With PBEsol, we obtain for ordered Cd0.4Zn0.6S0.6Se0.4(11-20) surface [R3m] (thickness t = 6.0 Å) a computed smallest direct gap of 1.880 eV. With LDA, we obtain for a neutral indium-site vacancy in In2STe2 [Cm] (supercell of 35 atoms) a net spin moment of the cell of 1 μB and a largest spin moment on one atom of 0.404 μB. With HSE06, we obtain for the (001) surface plane of Pt-Ag compound PtAg2 [P2/m] (thickness t = 12.3 Å) a density of states within about 0.2 eV of the Fermi level of 0.269 states/eV per atom. Calculations on mercury at the gallium position in Mn-Zn-Ga compound Mn2Zn5Ga [Pbam] (1 out of 4) with PBEsol yield a substitution energy of 1.01 eV. Calculations on Zr3GeO(110) surface [Cmcm] (thickness t = 6.7 Å) with r2SCAN yield a density of states within about 0.2 eV of the Fermi level of 0.807 states/eV per atom. With PET-OMat-S (machine-learned potential), we obtain for the Ti-Pt-Ni-Al compound Ti3Pt2NiAl3 [P-62m] a volume of 15.3 Å³ per atom. Calculations on the (11-20) surface plane of CsLi2BiBr6 (cesium lithium bismuth bromide) [R-3] (thickness t = 10.4 Å) with HSE06 yield an electron affinity of 3.53 eV. With WC, we obtain for the (001) surface plane of Zr-Ti-Nb compound ZrTi2Nb6 [C2/m] (thickness t = 14.0 Å) (remark: doubtful: it includes the strain energy of another functional's geometry) a surface energy of 2.31 J/m². Calculations on selenium at the boron position in Sc3TlB (scandium thallium boride) [R-3m] (1 out of 7) with PBEsol yield a substitution energy of -2.55 eV. With PET-OMAD-S (machine-learned potential), we obtain for a neutral tellurium-site vacancy (site 3 of 3) in ZrMoSeTe3 [P3m1] (24-atom supercell, referenced to the pure elements) (remark: doubtful: it includes the strain energy of another functional's geometry) a formation energy of 1.79 eV. Calculations on the (11-20) surface plane of Ca-La-Zn-Ga compound Ca2LaZn2Ga2 [R-3m] (thickness t = 6.6 Å) with r2SCAN+D3(BJ) (remark: doubtful: it includes the strain energy of another functional's geometry) yield a surface energy of 1.15 J/m². With rev-vdW-DF2, we obtain for a neutral sulfur self-interstitial in PbSnSSe [R3m] (supercell of 32 atoms) a computed gap between filled and empty levels of 0.000 eV. Calculations on N substituting for C (site 4 of 4) in Hf5Ta2C7 [C2/m] (1 in 21) with BEEF-vdW (remark: doubtful: it includes the strain energy of another functional's geometry) yield a substitution energy of -1.65 eV. Calculations on scandium at the molybdenum position (site 4 of 5) in a sheet of ordered MoSe1.6Te0.4 (20% Sc doping) with r2SCAN+rVV10 (remark: doubtful: the moment doesn't fit the electron count, so bands are partly filled on this k-mesh) yield a net spin moment of the cell of 1.284 μB and a largest spin moment on one atom of 0.760 μB. Calculations on the (001) surface plane of Ba2CuO4 (barium copper oxide) [I4/mmm] (thickness t = 19.1 Å) with r2SCAN yield a density of states within about 0.2 eV of the Fermi level of 0.523 states/eV per atom. Calculations on potassium hexafluoroarsenate(11-20) surface [R-3m] (thickness t = 3.7 Å) with PBEsol yield a surface energy of 0.07 J/m². With r2SCAN, we obtain for TiW5Cu2 [P-4m2] a volume of 14.9 Å³ per atom. Calculations on cadmium at the indium position in Ta-Ru-In compound TaRu2In [P4/mmm] (1 out of 8) with r2SCAN yield a lattice constant a of 3.176 Å, a lattice constant c of 6.369 Å, a mean distance from the doped site to its 14 nearest neighbours of 2.975 Å and a change in volume per atom of -0.119 %. With r2SCAN, we obtain for the (100) surface plane of Ir-In compound Ir8In [I4/mmm] (thickness t = 8.2 Å) a computed band gap of 0.00 eV. Calculations on the (010) surface plane of Mn2Co3Si (manganese cobalt silicide) [Cmmm] (thickness t = 11.9 Å) with PBEsol yield a surface energy of 2.29 J/m². With HSE06, we obtain for arsenic at the oxygen position (site 2 of 4) in Ti3SnO8 (titanium tin oxide) [P2] (1 out of 16) a computed widest gap near the Fermi level of 1.608 eV and a computed gap between filled and empty levels of 0.000 eV. Calculations on the Sc-Ti-Mo-Al compound Sc7TiMo2Al6 [C2] with PET-OMAD-S (machine-learned potential) yield a shear modulus (Hill average) of 42.90 GPa, a Young's modulus (Hill average) of 110.5 GPa, a highest zone-centre vibration of the computed cell of 337.9 cm⁻¹, an energy of mixing from Sc4MoAl3 and Ti4MoAl3 in the I4/mmm structure of -1.801 meV/atom, a Poisson's ratio (Hill average) of 0.288 and a longitudinal speed of sound in a polycrystal of 5.936 km/s. Calculations on the (10-10) surface plane of Sc-Zr-Al compound Sc2ZrAl6 [P6/mmm] (thickness t = 19.9 Å) with SG4 yield a density of states within about 0.2 eV of the Fermi level of 0.443 states/eV per atom. Calculations on B2CS(110) surface [I-42d] (thickness t = 8.8 Å) with GW (G₀W₀@PBEsol) yield a computed band gap of 1.84 eV.